DFT results

DFT-r2SCAN gives a V_{P}⁰ center in monoclinic BeP2 (beryllium diphosphide) (C2/c) (8f (0.17, 0.06, 0.92), under phosphorus-rich growth conditions) a formation energy of 2.89 eV.

r²SCAN+rVV10 predicts that a V_{Te}⁰ center in rhombohedral In3Te4 (R-3m) (Wyckoff position 6c at (0, 0, 0.13), Te-rich limit) has a formation energy of 1.61 eV.

DFT-r2SCAN predicts that a V_{Ge}⁰ center in hexagonal Fe3Al2Ge (P63/mmc) (Ge-rich limit) has a formation energy of 1.29 eV.

DFT-r2SCAN predicts that a V_{Mg}⁰ center in rhombohedral La2Mg16Ag (R3m) (9b site (0.17, 0.83, 0.85), under Mg-rich conditions) has a formation energy of 0.97 eV.

DFT-r2SCAN gives a neutral Ru vacancy in La2RuRh3Si4 (P-4m2) (Ru-rich) a formation energy of 2.46 eV.

DFT-r2SCAN gives a V_{S}⁰ center in tetragonal Ba6Fe25S27 (P-4m2) (Wyckoff position 2g (0, 0.5, 0.73), S-rich limit) a formation energy of 2.98 eV.

DFT-r2SCAN predicts that a V_{Zr}⁰ center in tetragonal Zr4TaN4 (I4/m) (Zr-rich limit) has a formation energy of 3.59 eV.

DFT-r2SCAN gives a V_{O}⁰ center in triclinic ordered Hf0.25Ti0.75O2 (P-1) (Wyckoff 2i, x = 0.44, y = 0.14, z = 0.59, oxygen-rich growth) a formation energy of 4.77 eV.

DFT-r2SCAN gives a V_{Nb}⁰ center in orthorhombic SrNb2O4 (Pbcm) (4d position, fractional coordinates 0.16, 0.75, 0.25, Nb-rich chemical potential) a formation energy of 3.69 eV.

DFT-r2SCAN gives a neutral C vacancy in SrC2-II (C2/c) (C-rich) a formation energy of 3.10 eV.

DFT-r2SCAN gives a V_{La}⁰ center in orthorhombic LaZn3As3 (Pnma) (La-rich limit) a formation energy of 4.85 eV.

r²SCAN+rVV10 predicts that a V_{Te}⁰ center in hexagonal Ho6CoTe2 (P-62m) (Te-rich limit) has a formation energy of 4.59 eV.

DFT-r2SCAN predicts that a V_{Cu}⁰ center in hexagonal DyCuSn (P63mc) (Cu-rich limit) has a formation energy of 0.89 eV.

DFT-r2SCAN gives a V_{Ir}⁰ center in hexagonal Y10IrAl3 (P63/mmc) (Ir-rich limit) a formation energy of 3.21 eV.

DFT-r2SCAN gives a V_{Ti}⁰ center in tetragonal barium metatitanate (Ti-rich limit) a formation energy of 13.54 eV.

DFT-r2SCAN gives a neutral Ir vacancy in Sr2Ir3O8 (C2/m) (site 4h at 0 0.25 0.5, Ir-rich) a formation energy of 1.67 eV.